{"formula": "(101)-oriented alpha-cristobalite SiO2 with a silanol number of 4.9 OH/nm2 (all single silanols)", "case": "reaction Zr-O-H* + GaMe3 → Zr-O-GaMe2* + CH4 (next cycle's ligand exchange; following O-H* + ZrCl4 → O-ZrCl3* + HCl and then O-ZrCl3* + H2O → O-ZrCl2(OH)* + HCl and then O-ZrCl2(OH)* + H2O → O-ZrCl(OH)2* + HCl and then O-ZrCl(OH)2* + H2O → O-Zr(OH)3* + HCl; the grafted Zr is bonded to one O and one OH of the surface), periodic cell with a 1.63 nm² cross section", "xc": "r2SCAN+rVV10", "remark": "charges from the smooth valence density", "q_Bader(reacting O) at the TS [e]": -1.26, "q_Bader(reacting H) at the TS [e]": 0.49, "q_Bader(reacting Ga) at the TS [e]": 1.37, "q_Bader(reacting C) at the TS [e]": -0.46}
{"formula": "InGaZnO4 (amorphous, OH coverage 6.9 nm⁻²)", "case": "reaction O-H* + ZrCl4 → O-ZrCl3* + HCl (first ligand exchange), periodic cell with a 1.16 nm² cross section", "xc": "r2SCAN+rVV10", "remark": "one patch of a glass that a learned potential made; other bonds change too; charges from the smooth valence density", "q_Bader(reacting O) at the TS [e]": -1.26, "q_Bader(reacting H) at the TS [e]": 0.51, "q_Bader(reacting Zr) at the TS [e]": 2.50, "q_Bader(reacting Cl) at the TS [e]": -0.61}
{"formula": "OH- and H-covered (10-10) face of AlN (one OH on each topmost aluminum, one H on each topmost nitrogen)", "case": "etch step *Al + *OH + HF(g) + HF(g) → *Al-F + HF(g) + H2O(g) (HF turning OH into H2O, with a second HF as the proton's relay), periodic slab with a lateral area of 0.93 nm²", "xc": "r2SCAN+rVV10", "remark": "the surface is metastable, as it has a lower form; charges from the smooth valence density", "net Bader charge on the O atom involved in the reaction at the transition state [e]": -1.47}
{"formula": "hydroxylated bixbyite In2O3(111), with 3.4 bridging OH per nm²", "case": "reaction O-H* + Ta(NMe2)5 → O-Ta(NMe2)4* + HNMe2 (first ligand exchange), 1.78 nm² cell", "xc": "r2SCAN+rVV10", "net Bader charge of the reacting O atom at the saddle point [e]": -1.30, "net Bader charge of the reacting H atom at the saddle point [e]": 0.56, "net Bader charge of the reacting Ta atom at the saddle point [e]": 2.76, "net Bader charge of the reacting N atom at the saddle point [e]": -1.21}
{"formula": "GaN(0001) (0.75 ML OH + 0.25 ML H2O, occupying all Ga top sites)", "case": "etch step *Ga + *OH + HBr(g) → *Ga-Br + H2O(g) (HBr turning OH into H2O), lateral cell area of 1.05 nm²", "xc": "r2SCAN+rVV10", "remark": "other bonds change too; the polar slab has an unscreened field; the saddle covers only a later part of the step; the saddle may be that of another motion; the surface is metastable, as it has a lower form", "Bader charge of the reacting O at the TS [e]": -1.29, "Bader charge of the reacting Br at the TS [e]": -0.72, "Bader charge of the reacting H at the TS [e]": 0.62}
{"formula": "hydroxylated wurtzite ZnO(0001) surface with a bridging OH density of 5.6 nm⁻²", "case": "reaction OH* + NH3 → NH2* + H2O (surface group's replacement), 1.08 nm² slab cell", "xc": "r2SCAN+rVV10", "remark": "the polar slab has an unscreened field", "net Bader charge of the reacting O atom at the saddle point [e]": -1.26, "net Bader charge of the reacting N atom at the saddle point [e]": -1.22, "net Bader charge of the reacting H atom at the saddle point [e]": 0.59}